Computed values

With LDA, we obtain for Ni7 Rh1 (space group Fm-3m, cubic) (remark: doubtful: it includes the strain energy of another functional's geometry) a formation energy of 0.05 eV per atom.
With HSE06, we obtain for Al2 Ga1 In1 P3 Sb1 (space group Ima2, orthorhombic) a formation energy of -0.41 eV per atom.